Computed values

Calculations on the reaction NH3(g) → NH2* + H* (dissociative adsorption; NH2 goes to the Al atom and H to the N atom) at two bonded surface atoms (bare Al and bare N) on GaN(101̄0) clean surface (1.32 nm² surface cell) with transition-state theory on r²SCAN+rVV10 (remark: this method missed its lab check on barriers) yield a log10 of the rate constant of crossing the barrier in s⁻¹ (from the adsorbed state, 700 °C) of 9.7, a log10 of the rate constant of crossing the barrier in s⁻¹ (from the adsorbed state, 900 °C) of 10.4 and a log10 of the rate constant of crossing the barrier in s⁻¹ (from the adsorbed state, 1100 °C) of 10.8.
With transition-state theory on HSE06-D3(BJ)//r²SCAN+rVV10, we obtain for the reaction NH3(g) → NH2* + H* (dissociative adsorption) at two bonded surface atoms (bare Si and bare Si) on otherwise H-covered Si(110) (1.25 nm² cell) (remark: r2SCAN+rVV10 missed its lab check on barriers) a log10 of the rate constant of crossing the barrier in s⁻¹ (from the adsorbed state, 1000 °C) of 9.1.
With transition-state theory on ωB97M-V//r²SCAN+rVV10, we obtain for the reaction N-H* + N-HfCl3* → (N)2HfCl2* + HCl (later ligand exchange; following N-H* + HfCl4 → N-HfCl3* + HCl; the grafted Hf is bonded to one N and three NH2 of the surface) on β-Si₃N₄(0001), surface coverage 6.0 NH₂ nm⁻² and 6.0 NH nm⁻² (1.50 nm² surface cell) (remark: r2SCAN+rVV10 missed its lab check on barriers; the products lie above the transition state) a log10 of the rate constant of crossing the barrier in s⁻¹ (100 °C) of -1.3, a log10 of the rate constant of crossing the barrier in s⁻¹ (200 °C) of 2.0, a log10 of the rate constant of crossing the barrier in s⁻¹ (300 °C) of 4.1 and a log10 of the rate constant of crossing the barrier in s⁻¹ (400 °C) of 5.6.
With transition-state theory on ωB97M-V//r²SCAN+rVV10 with a CCSD(T) cluster correction, we obtain for the reaction O-Sn(NMe2)3* + OH → O-Sn(NMe2)2(OH)* + NMe2 (ligand's substitution by a radical; following O-H* + Sn(NMe2)4 → O-Sn(NMe2)3* + HNMe2; the grafted Sn is bonded to one O of the surface) on hydroxylated (101) surface of α-cristobalite SiO₂, 4.9 OH nm⁻², all single silanols (1.63 nm² surface cell) (remark: not checked against measurements; an electron probably moves on adsorption; the products lie above the transition state; the saddle may be that of another motion; the surface has already gained unpaired spins) a log10 of the rate constant of crossing the barrier in s⁻¹ (from the adsorbed state, 100 °C) of 9.0, a log10 of the rate constant of crossing the barrier in s⁻¹ (from the adsorbed state, 200 °C) of 9.7, a log10 of the rate constant of crossing the barrier in s⁻¹ (from the adsorbed state, 300 °C) of 10.2 and a log10 of the rate constant of crossing the barrier in s⁻¹ (from the adsorbed state, 400 °C) of 10.6.
With transition-state theory on r²SCAN+rVV10, we obtain for the reaction GeH4(g) → GeH3* + H* (dissociative adsorption) at the two atoms of one dimer (bare Ge and bare Ge) on unpassivated, adsorbate-free Si(001) surface, 2×1 (2.36 nm² surface cell) (remark: this method missed its lab check on barriers) a log10 of the rate constant of crossing the barrier in s⁻¹ (from the adsorbed state, 800 °C) of 9.7 and a log10 of the rate constant of crossing the barrier in s⁻¹ (from the adsorbed state, 1000 °C) of 10.2.
With transition-state theory on rev-vdW-DF2//r²SCAN+rVV10, we obtain for the reaction Cl* + H* → HCl(g) (recombinative desorption) at two bonded surface atoms (Ge-Cl and Ge-H) on otherwise hydrogen-covered germanium (110) surface (1.36 nm² surface cell) (remark: r2SCAN+rVV10 missed its lab check on barriers; the products lie above the transition state) a log10 of the rate constant of crossing the barrier in s⁻¹ (300 °C) of -1.4, a log10 of the rate constant of crossing the barrier in s⁻¹ (400 °C) of 0.8 and a log10 of the rate constant of crossing the barrier in s⁻¹ (500 °C) of 2.4.
Calculations on the reaction O-H* + O-SiH2Cl* → (O)2SiH2* + HCl (later ligand exchange; following O-H* + SiH2Cl2 → O-SiH2Cl* + HCl; the grafted Si is bonded to one O of the surface) on hydroxylated α-Al₂O₃ substrate, (0001) face, bridging OH site density 15.3 nm⁻² (1.37 nm² surface cell) with transition-state theory on RPBE//r²SCAN+rVV10 (remark: r2SCAN+rVV10 missed its lab check on barriers; the products lie above the transition state) yield a log10 of the rate constant of crossing the barrier in s⁻¹ (100 °C) of 4.2, a log10 of the rate constant of crossing the barrier in s⁻¹ (200 °C) of 5.9, a log10 of the rate constant of crossing the barrier in s⁻¹ (300 °C) of 7.0 and a log10 of the rate constant of crossing the barrier in s⁻¹ (400 °C) of 7.8.
Calculations on the reaction C (adatom) + Si (top layer) → C (top layer) + Si (adatom) (an adatom's exchange into the top layer) on clean Si(001)-2×1 with +3.0% in-plane biaxial strain (2.51 nm² surface cell) with transition-state theory on r²SCAN+rVV10 (remark: not checked against measurements; a bare dimer is flat rather than buckled in some state; on this stretched face a flat dimer may be lower) yield a log10 of the rate constant of crossing the barrier in s⁻¹ (400 °C) of 5.7, a log10 of the rate constant of crossing the barrier in s⁻¹ (600 °C) of 7.4, a log10 of the rate constant of crossing the barrier in s⁻¹ (800 °C) of 8.5 and a log10 of the rate constant of crossing the barrier in s⁻¹ (1000 °C) of 9.2.
Calculations on the reaction ZnEt* → Zn* + Et* (further dissociation; following ZnEt2 → ZnEt* + Et*; the grafted Zn is bonded to three Ir of the surface) on clean iridium (111) surface (1.02 nm² surface cell) with transition-state theory on rev-vdW-DF2//r²SCAN+rVV10 (remark: not checked against measurements) yield a log10 of the rate constant of crossing the barrier in s⁻¹ (100 °C) of 6.8, a log10 of the rate constant of crossing the barrier in s⁻¹ (200 °C) of 7.7, a log10 of the rate constant of crossing the barrier in s⁻¹ (300 °C) of 8.3 and a log10 of the rate constant of crossing the barrier in s⁻¹ (400 °C) of 8.7.
With transition-state theory on r²SCAN+rVV10, we obtain for the etch step *AlF2 + *F → AlF3(g) (the Al is an adatom, and takes F from the terrace) on (110) surface of RuAl with 4.0 terrace F per nm² (1.00 nm² surface cell) (remark: not checked against measurements; r2SCAN+rVV10's magnetism here may be an artefact; the products lie above the transition state) a log10 of the rate constant of crossing the barrier in s⁻¹ (25 °C) of 5.0, a log10 of the rate constant of crossing the barrier in s⁻¹ (250 °C) of 8.4 and a log10 of the rate constant of crossing the barrier in s⁻¹ (600 °C) of 10.3.
With transition-state theory on ωB97M-V//r²SCAN+rVV10, we obtain for the reaction SiH2(g) + NH2* → NH(SiH3)* (insertion in a surface bond) at a surface Ga atom on otherwise H-covered GaN(0001) (H on three top atoms in four, a neighbouring Ga bears H, 1.05 nm² cell) (remark: not checked against measurements; a higher saddle may lie on the way; the surface rearranged as it relaxed) a log10 of the rate constant of crossing the barrier in s⁻¹ (from the adsorbed state, 700 °C) of -3.6, a log10 of the rate constant of crossing the barrier in s⁻¹ (from the adsorbed state, 900 °C) of -0.5 and a log10 of the rate constant of crossing the barrier in s⁻¹ (from the adsorbed state, 1100 °C) of 1.7.
With transition-state theory on rev-vdW-DF2//r²SCAN+rVV10, we obtain for the reaction O-ZnEt* + H2O → O-Zn(OH)* + C2H6 (co-reactant's ligand exchange; following O-H* + ZnEt2 → O-ZnEt* + C2H6; the grafted Zn is bonded to one O and one OH of the surface) on OH-covered bixbyite In₂O₃(111), bridging OH site density 3.4 per nm² (1.78 nm² surface cell) (remark: r2SCAN+rVV10 missed its lab check on barriers) a log10 of the rate constant of crossing the barrier in s⁻¹ (from the adsorbed state, 300 °C) of 2.1 and a log10 of the rate constant of crossing the barrier in s⁻¹ (from the adsorbed state, 400 °C) of 3.7.
Calculations on the reaction Sn (adatom) + Si (top layer) → Sn (top layer) + Si (adatom) (an adatom's exchange into the top layer) on clean Si(001)-2×1 (2.36 nm² cell) with transition-state theory on RPBE//r²SCAN+rVV10 (remark: not checked against measurements; a bare dimer is flat rather than buckled in some state; a structure isn't fully relaxed; its electronic state is in doubt) yield a log10 of the rate constant of crossing the barrier in s⁻¹ (400 °C) of 3.8, a log10 of the rate constant of crossing the barrier in s⁻¹ (600 °C) of 5.9, a log10 of the rate constant of crossing the barrier in s⁻¹ (800 °C) of 7.2 and a log10 of the rate constant of crossing the barrier in s⁻¹ (1000 °C) of 8.1.
Calculations on the etch step *ReF3 + *F → ReF4(g) (the Re is an adatom, and takes F from the terrace) on Re(0001) with 1.0 F/nm² on the terrace (1.05 nm² surface cell) with transition-state theory on rev-vdW-DF2//r²SCAN+rVV10 (remark: not checked against measurements; a higher saddle may lie on the way; the products lie above the transition state) yield a log10 of the rate constant of crossing the barrier in s⁻¹ (25 °C) of 0.1, a log10 of the rate constant of crossing the barrier in s⁻¹ (250 °C) of 5.6 and a log10 of the rate constant of crossing the barrier in s⁻¹ (600 °C) of 8.5.